1. a-In–Ga–Zn–O with cation ratio In:Ga:Zn = 1:3:2, O atom (bonded to 1 In, 1 Ga and 2 Zn; 3.40 Å from the defect) at interstitial H (charge +1; as a hydroxyl; nearest metals Ga at 2.4 Å, Zn at 2.6 Å, Ga at 2.7 Å, Ga at 2.9 Å and Zn at 3.0 Å): LAK on r2SCAN geometries (remark: such values missed their lab check; a learned potential made the glass) ¹⁷O quadrupole coupling C_Q (eQV_zz/h) -1.97 MHz
2. a-In–Ga–Zn–O with cation ratio In:Ga:Zn = 3:1:1, O atom (bonded to 2 In and 1 Zn; 3.66 Å from the defect) at an O vacancy with one H 3.9 Å away (charge +1; as H on metal; the missing O was bonded to 1 In and 3 Zn; the metals nearest to the vacant site are Zn at 2.0 Å, Zn at 2.1 Å, Zn at 2.4 Å, In at 2.5 Å and In at 3.0 Å): HSE06 on r2SCAN geometries (remark: such values missed their lab check; a learned potential made the glass) ¹⁷O quadrupole coupling C_Q (eQV_zz/h) 4.94 MHz
3. amorphous In-Ga-Zn oxide (In:Ga:Zn = 3:2:1), O atom (bonded to 1 In, 1 Ga and 2 Zn; 3.01 Å from the defect) at interstitial H (charge -1; as a hydroxyl; nearest metals Ga at 2.4 Å, Ga at 2.5 Å, In at 2.6 Å, In at 2.9 Å and Ga at 3.3 Å): r2SCAN meta-GGA (remark: such values missed their lab check; a learned potential made the glass; metals trap two of the electrons, and in HSE06 such forms are almost never as stable as charge +1) ¹⁷O quadrupole coupling C_Q (eQV_zz/h) -2.33 MHz, asymmetry parameter of the nuclear quadrupole interaction 0.28
4. a-In–Ga–Zn–O with cation ratio In:Ga:Zn = 5:1:6, O atom (bonded to 2 In, 1 Ga and 1 Zn; to 3 In and 1 Zn without the defect; 2.38 Å from the defect) at an O vacancy holding two H (charge +2; as one H on metal and a hydroxyl; the missing O was bonded to 2 In and 1 Ga; nearest metals Ga at 1.8 Å, In at 2.3 Å, In at 2.4 Å, Zn at 3.4 Å and Zn at 3.7 Å): LAK on r2SCAN geometries (remark: such values missed their lab check; a learned potential made the glass) ¹⁷O quadrupole coupling C_Q (eQV_zz/h) -2.53 MHz
5. amorphous In-Zn mixed oxide with a molar In-to-Zn ratio of 5:1, O atom (bonded to 3 In; to 4 In without the defect; 3.82 Å from the defect) at interstitial H (charge -1; as a hydroxyl; nearest metals In at 2.6 Å, In at 2.8 Å, In at 2.8 Å, In at 2.8 Å and In at 2.8 Å): r2SCAN meta-GGA (remark: such values missed their lab check; a learned potential made the glass; it may ionize in a larger cell; metals trap two of the electrons, and in HSE06 such forms are almost never as stable as charge +1; includes a lasting rearrangement of the glass) ¹⁷O quadrupole coupling C_Q (eQV_zz/h) 5.04 MHz, asymmetry parameter of the nuclear quadrupole interaction 0.52
6. a-In–Ga–Zn–O with cation ratio In:Ga:Zn = 1:3:6, O atom (bonded to 3 Ga; 2.90 Å from the defect) at interstitial H (charge +1; as a hydroxyl; nearest metals Ga at 2.4 Å, Ga at 2.5 Å, Zn at 2.6 Å, Zn at 2.7 Å and Ga at 2.9 Å): r2SCAN meta-GGA (remark: such values missed their lab check; a learned potential made the glass) ¹⁷O quadrupole coupling C_Q (eQV_zz/h) 4.95 MHz, asymmetry parameter of the nuclear quadrupole interaction 0.50
7. amorphous Ga-Zn mixed oxide with a molar Ga-to-Zn ratio of 5:1, O atom (bonded to 2 Ga and 1 Zn; 3.76 Å from the defect) at an O vacancy holding one H (charge +1; as H on metal; the missing O was bonded to 3 Ga; nearest metals Ga at 1.8 Å, Ga at 2.1 Å, Ga at 2.9 Å, Ga at 3.1 Å and Ga at 3.7 Å): HSE06 on r2SCAN geometries (remark: such values missed their lab check; a learned potential made the glass; includes a lasting rearrangement of the glass) ¹⁷O quadrupole coupling C_Q (eQV_zz/h) 6.27 MHz
8. a-In–Ga–Zn–O with cation ratio In:Ga:Zn = 2:3:1, O atom (bonded to 1 In and 2 Ga; to 2 In and 1 Ga without the defect; 3.81 Å from the defect) at an O vacancy (charge +2; the missing O was bonded to 1 In, 2 Ga and 1 Zn; nearest metals Zn at 2.2 Å, Ga at 2.3 Å, Ga at 2.3 Å, In at 2.5 Å and Ga at 3.3 Å): r2SCAN meta-GGA (remark: such values missed their lab check; a learned potential made the glass; includes a lasting rearrangement of the glass) ¹⁷O quadrupole coupling C_Q (eQV_zz/h) -2.88 MHz, asymmetry parameter of the nuclear quadrupole interaction 0.44
9. amorphous In-Ga mixed oxide with a molar In-to-Ga ratio of 1:1, O atom (bonded to 1 In and 2 Ga; 2.75 Å from the defect) at an O vacancy holding one H (charge +1; as H on metal; the missing O was bonded to 2 In and 1 Ga; nearest metals Ga at 1.7 Å, In at 2.2 Å, In at 2.3 Å, In at 3.6 Å and In at 3.7 Å): HSE06 on r2SCAN geometries (remark: such values missed their lab check; a learned potential made the glass) ¹⁷O quadrupole coupling C_Q (eQV_zz/h) 6.21 MHz
10. amorphous In-Ga mixed oxide with a molar In-to-Ga ratio of 2:1, O atom (bonded to 3 In and 1 Ga; 3.07 Å from the defect) at interstitial H (charge -1; as H on metal; nearest metals Ga at 1.8 Å, In at 1.9 Å, Ga at 2.5 Å, Ga at 2.9 Å and Ga at 3.1 Å): LAK on r2SCAN geometries (remark: such values missed their lab check; a learned potential made the glass; usually not the lowest form at this charge) ¹⁷O quadrupole coupling C_Q (eQV_zz/h) 4.24 MHz
11. amorphous Ga-Zn mixed oxide with a molar Ga-to-Zn ratio of 2:1, O atom (bonded to 2 Ga and 1 Zn at 1.83 to 2.13 Å), quenched, defect-free, sample ID 3: r2SCAN with semicore states (remark: such values missed their lab check; a learned potential made the glass; the sign means little, as η is near 1) ¹⁷O quadrupole coupling C_Q (eQV_zz/h) -4.80 MHz
12. amorphous Ga-Zn mixed oxide with a molar Ga-to-Zn ratio of 1:5, O atom (bonded to 1 Ga and 3 Zn at 1.89 to 2.10 Å), quenched, defect-free, sample ID 7: r2SCAN with semicore states (remark: such values missed their lab check; a learned potential made the glass) ¹⁷O quadrupole coupling C_Q (eQV_zz/h) -1.65 MHz
13. non-crystalline Ga2O3, O atom (bonded to 3 Ga; 3.93 Å from the defect) at an O vacancy (charge +2; the missing O was bonded to 3 Ga; nearest metals Ga at 2.2 Å, Ga at 2.5 Å, Ga at 2.5 Å, Ga at 3.0 Å and Ga at 3.6 Å): HSE06 on r2SCAN geometries (remark: such values missed their lab check; a learned potential made the glass) ¹⁷O quadrupole coupling C_Q (eQV_zz/h) 5.71 MHz
14. amorphous In-Zn mixed oxide with a molar In-to-Zn ratio of 1:5, O atom (bonded to 4 Zn; 2.39 Å from the defect) at interstitial H (charge -1; as H on metal; nearest metals Zn at 1.7 Å, Zn at 1.8 Å, Zn at 2.2 Å, Zn at 2.7 Å and Zn at 2.7 Å): r2SCAN meta-GGA (remark: such values missed their lab check; a learned potential made the glass; usually not the lowest form at this charge) ¹⁷O quadrupole coupling C_Q (eQV_zz/h) -1.49 MHz, asymmetry parameter of the nuclear quadrupole interaction 0.84
15. amorphous In-Zn mixed oxide with a molar In-to-Zn ratio of 2:1, O atom (bonded to 2 In and 2 Zn; 3.57 Å from the defect) at interstitial H (charge -1; as a hydroxyl; nearest metals In at 2.6 Å, In at 2.8 Å, In at 2.8 Å, In at 2.8 Å and In at 3.2 Å): r2SCAN meta-GGA (remark: such values missed their lab check; a learned potential made the glass; it may ionize in a larger cell; metals trap two of the electrons, and in HSE06 such forms are almost never as stable as charge +1; includes a lasting rearrangement of the glass) ¹⁷O quadrupole coupling C_Q (eQV_zz/h) -2.65 MHz, asymmetry parameter of the nuclear quadrupole interaction 0.70
16. amorphous In-Zn mixed oxide with a molar In-to-Zn ratio of 1:1, O atom (bonded to 3 In; 3.10 Å from the defect) at an O vacancy holding one H (charge -1; as H on metal; the missing O was bonded to 1 In and 3 Zn; nearest metals Zn at 2.2 Å, Zn at 2.2 Å, Zn at 2.2 Å, In at 2.3 Å and Zn at 2.7 Å): LAK on r2SCAN geometries (remark: such values missed their lab check; a learned potential made the glass; it may ionize in a larger cell; metals trap two of the electrons, and in HSE06 such forms are almost never as stable as charge +1) ¹⁷O quadrupole coupling C_Q (eQV_zz/h) 2.16 MHz
17. a-In–Ga–Zn–O with cation ratio In:Ga:Zn = 1:2:1, O atom (bonded to 1 In and 2 Ga; 3.90 Å from the defect) at interstitial H (charge +1; as a hydroxyl; nearest metals Ga at 2.5 Å, Zn at 2.5 Å, Zn at 2.6 Å, In at 2.8 Å and Ga at 3.0 Å): HSE06 on r2SCAN geometries (remark: such values missed their lab check; a learned potential made the glass) ¹⁷O quadrupole coupling C_Q (eQV_zz/h) 4.88 MHz
18. amorphous Ga-Zn mixed oxide with a molar Ga-to-Zn ratio of 1:2, O atom (bonded to 2 Ga and 1 Zn at 1.84 to 1.91 Å), quenched, defect-free, sample ID 4: LAK on r2SCAN geometries (remark: such values missed their lab check; a learned potential made the glass) ¹⁷O quadrupole coupling C_Q (eQV_zz/h) 3.47 MHz
19. amorphous In-Ga mixed oxide with a molar In-to-Ga ratio of 1:2, O atom (bonded to 1 In and 2 Ga; to 2 In and 2 Ga without the defect; 2.47 Å from the defect) at interstitial H (charge -1; as a hydroxyl; nearest metals Ga at 2.3 Å, Ga at 2.5 Å, Ga at 2.5 Å, Ga at 2.6 Å and In at 3.0 Å): r2SCAN meta-GGA (remark: such values missed their lab check; a learned potential made the glass; metals trap two of the electrons, and in HSE06 such forms are almost never as stable as charge +1; includes a lasting rearrangement of the glass) ¹⁷O quadrupole coupling C_Q (eQV_zz/h) 4.12 MHz, asymmetry parameter of the nuclear quadrupole interaction 0.78
20. a-In–Ga–Zn–O with cation ratio In:Ga:Zn = 4:1:1, O atom (bonded to 4 In; 3.10 Å from the defect) at an O vacancy holding one H (charge -1; as H on metal; the missing O was bonded to 3 In; nearest metals In at 2.0 Å, In at 2.1 Å, In at 2.3 Å, In at 3.1 Å and In at 3.3 Å): r2SCAN meta-GGA (remark: such values missed their lab check; a learned potential made the glass; metals trap two of the electrons, and in HSE06 such forms are almost never as stable as charge +1; includes a lasting rearrangement of the glass) ¹⁷O quadrupole coupling C_Q (eQV_zz/h) 1.50 MHz, asymmetry parameter of the nuclear quadrupole interaction 0.47
21. a-In–Ga–Zn–O with cation ratio In:Ga:Zn = 1:4:1, O atom (bonded to 3 Ga; 2.59 Å from the defect) at interstitial H (charge -1; as a hydroxyl; nearest metals Zn at 2.4 Å, Ga at 2.4 Å, Ga at 2.4 Å, Ga at 2.5 Å and Ga at 2.7 Å): LAK on r2SCAN geometries (remark: such values missed their lab check; a learned potential made the glass; metals trap two of the electrons, and in HSE06 such forms are almost never as stable as charge +1; includes a lasting rearrangement of the glass) ¹⁷O quadrupole coupling C_Q (eQV_zz/h) 6.56 MHz
22. a-In–Ga–Zn–O with cation ratio In:Ga:Zn = 2:1:3, O atom (neighbours Zn at 2.04 Å (which has 5 O), In at 2.07 Å (4 O), In at 2.12 Å (5 O), Zn at 2.14 Å (5 O); 2.73 Å from the defect) at an O vacancy (charge 0; the missing O was bonded to 2 In and 1 Zn; nearest metals In at 1.7 Å, In at 2.2 Å, Zn at 2.4 Å, In at 3.0 Å and In at 3.1 Å): r2SCAN meta-GGA (remark: such values missed their lab check; a learned potential made the glass; the sign means little, as η is near 1) ¹⁷O quadrupole coupling C_Q (eQV_zz/h) 3.48 MHz, asymmetry parameter of the nuclear quadrupole interaction 1
23. amorphous In-Ga-Zn oxide (In:Ga:Zn = 10:1:1), O atom (bonded to 2 In and 1 Zn at 1.90 to 2.12 Å), defect-free, quenched sample 7: LAK on r2SCAN geometries (remark: such values missed their lab check; a learned potential made the glass) ¹⁷O quadrupole coupling C_Q (eQV_zz/h) 3.73 MHz
24. amorphous In-Ga mixed oxide with a molar In-to-Ga ratio of 1:5, O atom (bonded to 3 Ga at 1.87 to 1.89 Å), quenched, defect-free, sample ID 3: LAK on r2SCAN geometries (remark: such values missed their lab check; a learned potential made the glass) ¹⁷O quadrupole coupling C_Q (eQV_zz/h) 5.77 MHz
25. InGaZnO4 quenched into the amorphous state at 3 K ps⁻¹, O atom (bonded to 1 In and 3 Zn; 2.92 Å from the defect) at an O vacancy with one H 2.9 Å away (charge -1; as H on metal; the missing O was bonded to 3 In; the metals nearest to the vacant site are In at 1.9 Å, In at 1.9 Å, In at 2.0 Å, Zn at 2.9 Å and Ga at 3.5 Å): HSE06 on r2SCAN geometries (remark: such values missed their lab check; a learned potential made the glass; metals trap two of the electrons, and in HSE06 such forms are almost never as stable as charge +1; includes a lasting rearrangement of the glass) ¹⁷O quadrupole coupling C_Q (eQV_zz/h) -2.36 MHz
26. amorphous In-Ga mixed oxide with a molar In-to-Ga ratio of 3:1, O atom (bonded to 2 In and 1 Ga at 1.84 to 2.14 Å), quenched, defect-free, sample ID 8: LAK on r2SCAN geometries (remark: such values missed their lab check; a learned potential made the glass) ¹⁷O quadrupole coupling C_Q (eQV_zz/h) 5.73 MHz
27. amorphous In-Ga-Zn oxide (In:Ga:Zn = 1:1:2), O atom (bonded to 2 In and 1 Ga; to 1 In and 2 Ga without the defect; 3.15 Å from the defect) at an O vacancy (charge 0; the missing O was bonded to 1 In and 2 Zn; nearest metals Zn at 1.9 Å, Zn at 2.0 Å, Ga at 2.7 Å, In at 2.7 Å and Zn at 3.5 Å): HSE06 on r2SCAN geometries (remark: such values missed their lab check; a learned potential made the glass) ¹⁷O quadrupole coupling C_Q (eQV_zz/h) 4.40 MHz
28. amorphous Ga-Zn mixed oxide with a molar Ga-to-Zn ratio of 1:1, O atom (bonded to 1 Ga and 2 Zn; 2.54 Å from the defect) at an O vacancy with one H 2.2 Å away (charge -1; as H on metal; the missing O was bonded to 2 Ga and 2 Zn; the metals nearest to the vacant site are Ga at 1.4 Å, Ga at 1.6 Å, Zn at 2.1 Å, Zn at 2.6 Å and Zn at 2.7 Å): LAK on r2SCAN geometries (remark: such values missed their lab check; a learned potential made the glass; metals trap two of the electrons) ¹⁷O quadrupole coupling C_Q (eQV_zz/h) 4.82 MHz
29. amorphous In-Zn oxide (In:Zn = 1:3), O atom (bonded to 1 In and 3 Zn; 3.72 Å from the defect) at interstitial H (charge -1; as a hydroxyl; nearest metals Zn at 2.3 Å, Zn at 2.4 Å, Zn at 2.5 Å, Zn at 2.5 Å and Zn at 2.5 Å): LAK on r2SCAN geometries (remark: such values missed their lab check; a learned potential made the glass; it may ionize in a larger cell; metals trap two of the electrons, and in HSE06 such forms are almost never as stable as charge +1) ¹⁷O quadrupole coupling C_Q (eQV_zz/h) 2.63 MHz
30. non-crystalline In2O3, O atom (bonded to 4 In; 3.56 Å from the defect) at an O vacancy (charge 0; the missing O was bonded to 4 In; nearest metals In at 2.0 Å, In at 2.2 Å, In at 2.5 Å, In at 2.5 Å and In at 3.4 Å): HSE06 on r2SCAN geometries (remark: such values missed their lab check; a learned potential made the glass; it may ionize in a larger cell) ¹⁷O quadrupole coupling C_Q (eQV_zz/h) -3.37 MHz